Simulation summary

Nb2CuSi2 (Immm), (011) facet
functional: DFT (r2SCAN)
work function φ: 4.49 eV

YCo3Ni2 (P6/mmm), (21-31) surface
functional: DFT (r2SCAN)
work function φ: 3.94 eV

Sc3Ni2Al4 (P-6), (12-31) facet, nonmagnetic calculation
functional: DFT (r2SCAN)
surface energy per unit area: 1.82 J/m^2

Sr2MgTeO6 (C2/m), (31-1) facet
functional: DFT (r2SCAN)
surface energy per unit area: 1.36 J/m^2

Cs2AgNbTe4 (Fddd)
functional: G0W0 with spin-orbit coupling
calculated E_gap: 2.25 eV

GaHf3N2 (P63/mmc), neutral nitrogen vacancy, at the N-rich extreme
functional: DFT (r2SCAN)
formation enthalpy: 3.90 eV

NaCl-type RuH, (100) facet
functional: DFT (r2SCAN)
surface energy per unit area: 1.85 J/m^2

Ca2TiN2 (P-3m1)
functional: r2SCAN+rVV10
mean atomic volume: 15.5 Å³/atom